Calculated properties

When In2Ga3P4Sb (R3m) (-1.5% uniaxial strain along [11-20]) is calculated with PET-MAD-S 1.6 (machine-learned potential), the ΔE vs. the undeformed cell is 1.645 meV per atom and the σ (uniaxial, tension positive) is -1.426 GPa.

When ZnTe (P6422) (-3.6% biaxial strain in the (11-20) plane, other dimensions held) is calculated with PET-MAD-S 1.6 (machine-learned potential), the ΔE vs. the undeformed cell is 29.64 meV per atom and the mean in-plane stress σ<sub>∥</sub> (positive = tensile) is -5.485 GPa.

We ran r2SCAN+D3(BJ) on C<sub>2</sub>Cl<sub>2</sub>FNS (P2<sub>1</sub>2<sub>1</sub>2<sub>1</sub>) (+3.6% biaxial strain in the (001) plane, other dimensions held) and found that its ΔE vs. the undeformed cell is 2.506 meV per atom and its mean in-plane stress σ<sub>∥</sub> (positive = tensile) is 0.477 GPa.

When C<sub>13</sub>H<sub>11</sub>Br<sub>2</sub>N<sub>2</sub>Sb (Cm) (+2% biaxial strain in the (001) plane) is calculated with PET-MAD-S 1.6 (machine-learned potential), the ΔE vs. the undeformed cell is 0.329 meV per atom and the mean in-plane stress σ<sub>∥</sub> (positive = tensile) is 0.198 GPa.

We ran PET-OMAD-S+D3(BJ) (machine-learned potential) on hexagonal perovskite barium nickelate ((11-20) biaxial strain, ε = -1%) and found that its ΔE vs. the undeformed cell is 1.667 meV per atom and its mean in-plane stress σ<sub>∥</sub> (positive = tensile) is -2.192 GPa.

We ran MACE-MPA-0 (machine-learned potential) on HfS<sub>7</sub>SeSn<sub>3</sub> (R3m) (-2.4% biaxial strain in the (0001) plane) and found that its ΔE vs. the undeformed cell is 8.193 meV per atom and its mean in-plane stress σ<sub>∥</sub> (positive = tensile) is -2.359 GPa.

We ran GFN1-xTB (tight binding) on Ag6Cu (C2/m) (+1.8% shear strain between [100] and [010]) and found that its ΔE vs. the undeformed cell is 0.544 meV per atom and its shear stress σ<sub>s</sub> is 0.549 GPa.

We ran SevenNet-0 (machine-learned potential) on CoMo<sub>2</sub> (I4/mcm) (-2.25% uniaxial strain along [110]) and found that its ΔE vs. the undeformed cell is 2.172 meV per atom and its σ (uniaxial, tension positive) is -2.279 GPa.

We ran r²SCAN on Cu<sub>2</sub>Se<sub>4</sub>Sr (I4<sub>1</sub>/a) (+2.4% biaxial strain in the (001) plane) and found that its ΔE vs. the undeformed cell is 4.473 meV per atom and its mean in-plane stress σ<sub>∥</sub> (positive = tensile) is 0.989 GPa.

We ran SevenNet-0 (machine-learned potential) on PTa (Cmcm) (+2% biaxial strain in the (001) plane) (remark: doubtful: it relaxed to a cell whose proportions differ from the given one's by over 8%) and found that its ΔE vs. the undeformed cell is 6.275 meV per atom and its mean in-plane stress σ<sub>∥</sub> (positive = tensile) is 2.868 GPa.

When BaCuO2 (Cmmm) (-0.8% uniaxial strain along [010]) is calculated with WC, the ΔE vs. the undeformed cell is 0.643 meV per atom and the σ (uniaxial, tension positive) is -1.732 GPa.

We ran EAM (force field) on Mo<sub>3</sub>Ti (R-3m) (+1.5% biaxial strain in the (11-20) plane) and found that its ΔE vs. the undeformed cell is 7.985 meV per atom and its mean in-plane stress σ<sub>∥</sub> (positive = tensile) is 5.168 GPa.

We ran MACE-MPA-0 (machine-learned potential) on AsBaSb (P2<sub>1</sub>/m) (+0.5% uniaxial strain along [001]) and found that its ΔE vs. the undeformed cell is 0.113 meV per atom and its σ (uniaxial, tension positive) is 0.223 GPa.

We ran PET-OMat-S (machine-learned potential) on Co<sub>3</sub>FePt (P2<sub>1</sub>/m) (+1.5% biaxial strain in the (001) plane) and found that its ΔE vs. the undeformed cell is 3.528 meV per atom and its mean in-plane stress σ<sub>∥</sub> (positive = tensile) is 3.030 GPa.

When AlIn<sub>4</sub>P<sub>4</sub>Sb (R3m) (+1% uniaxial strain along [0001], other dimensions held) is calculated with GFN1-xTB (tight binding), the ΔE vs. the undeformed cell is 0.897 meV per atom and the σ (uniaxial, tension positive) is 1.081 GPa.

We ran PBEsol+D3(BJ) on gray As (+2.4% biaxial strain in the (0001) plane, other dimensions held) and found that its ΔE vs. the undeformed cell is 14.48 meV per atom and its mean in-plane stress σ<sub>∥</sub> (positive = tensile) is 4.712 GPa.